First-principles data

With r2SCAN, we obtain for intermetallic Y$_4$In$_5$ [P6$_3$/mcm] a ⟨q$_{Bader}$⟩(Y) of 1.41 e and a ⟨q$_{Bader}$⟩(In) of -1.13 e. Calculations on gadolinium yttrium oxide (GdYO$_3$) [Pnma] with r2SCAN yield a G of 62.8 GPa, a modulus of elasticity of 165 GPa, a Poisson ratio (ν) of 0.31, a density of 6.80 g/cm3, a bulk modulus B of 143 GPa and an A^U of 0.48. With r2SCAN, we obtain for intermetallic CrCoNi [Imm2] a magnitude of the Co quadrupole coupling constant of 47.8 MHz, a highest-frequency Co NQR line of 9.64 MHz, a zz component of the Ni electric-field-gradient tensor in its principal axis system of -1.46 ×10²¹ V/m², a η of the EFG at Ni of 0.12, a magnitude of the Ni quadrupole coupling constant of 5.71 MHz and a highest-frequency Ni NQR line of 2.86 MHz. Calculations on MnHPO$_3$ [P2$_1$/c] with r2SCAN+U yield a largest magnetic moment from the spin density integrated over an atomic sphere of 4.20 μB, an average spin splitting within 1 eV below the valence band maximum of 0.009 eV, a mean spin-splitting energy over the first 1 eV of the unoccupied bands of 0.015 eV and an energy of the most stable non-altermagnetic spin configuration with respect to the most stable altermagnetic one of 1.3 meV per magnetic atom.